DFT results

[harmonic transition-state theory on rev-vdW-DF2] elementary step AlCl₃* + * → AlCl₂* + Cl* on RuAl(100) with Al termination (remark: this method missed its lab check on barriers; no saddle was found on the path): log10 of the forward rate constant in s⁻¹ (200 °C) = 7.9, log10 of the forward rate constant in s⁻¹ (300 °C) = 9.0, log10 of the forward rate constant in s⁻¹ (400 °C) = 9.8, log10 of the backward rate constant in s⁻¹ (300 °C, per site at unit coverages) = 12.4, log10 of the reaction probability per collision from the gas (300 °C) = 0.0